Within ωB97M-V//ωB97X-D3(BJ), the gas-phase oxidative addition MoCp2 + Si2H6 → Mo(SiH3)2Cp2 (remark: this method missed its lab check on activation energies) is found to have an activation enthalpy at 298 K relative to the separated reactants on the triplet surface of 43.5 kJ mol⁻¹.

Within ωB97M-V//ωB97X-D3(BJ), the gas-phase reaction Si(CH3)3(OCH3) + cyclo[NHSiH2NHSiH2] → Si(CH3)3(NHSiH2NHSiH2OCH3) (second reactant: a molecular model of a silazane ring of two Si; surface modeled: silicon nitride) (remark: not checked against measurements; a structure keeps a stray imaginary mode) is found to have an activation enthalpy ΔH‡ at 298 K for the singlet pathway from isolated reactants of 44.4 kJ mol⁻¹.

the gas-phase reaction PH3 + NH3 → PH2(NH2) + H2 was studied in CCSD(T)//PBE0-D3(BJ) (remark: not checked against measurements; the barrier from the reactants' complex may be much higher), where its apparent enthalpy barrier of the single step at 298 K, relative to infinitely separated reactants equals 268.9 kJ mol⁻¹.

Within ωB97M-V//PBE0-D3(BJ), the gas-phase reaction B(NEt2)3 + HF → BF(NEt2)2 + HNEt2 (remark: not checked against measurements; the barrier from the reactants' complex may be much higher) is found to have an apparent enthalpy barrier of the single step at 298 K, relative to infinitely separated reactants of 35.6 kJ mol⁻¹, a single-step activation free energy from separated reactants at 298 K and 1 bar of 78 kJ mol⁻¹, a single-step activation free energy from separated reactants at 500 K and 1 bar of 106 kJ mol⁻¹ and a single-step activation free energy from separated reactants at 700 K and 1 bar of 134 kJ mol⁻¹.

the gas-phase reaction HN(CH3)2 → CH3NCH2 + H2 was studied in r²SCAN-D4//PBE0-D3(BJ) (remark: the same calculation in ωB97M-V missed its lab check on main-group barriers), where its activation enthalpy ΔH‡ at 298 K, one step equals 399.7 kJ mol⁻¹.

the gas-phase reaction GaH2(NEt2) → GaH + HNEt2 was studied in ωB97M(2)//PBE0-D3(BJ) (remark: not checked against measurements), where its ΔH‡_298K for a single step equals 248.8 kJ mol⁻¹.

Within rev-vdW-DF2//PBE0-D3(BJ), the gas-phase reaction Zn(C2H5)F → ZnHF + C2H4 (remark: the same calculation in ωB97M-V missed its lab check on main-group barriers) is found to have an activation enthalpy ΔH‡ at 298 K, one step of 221.0 kJ mol⁻¹.

Within PW6B95-D3(BJ)//ωB97X-D3(BJ), the gas-phase oxidative addition MoCp2 + CH4 → MoH(CH3)Cp2 (remark: the same calculation in ωB97M-V missed its lab check on activation energies) is found to have an activation enthalpy at 298 K relative to the separated reactants on the triplet surface of 164.1 kJ mol⁻¹.